Compound	Space group	System	Method	Remark	Harmonic average of the effective mass of holes over crystal directions [m₀]
C8H22N2O20	No. 2	at 4.5 GPa	rev-vdW-DF2	doubtful	2.462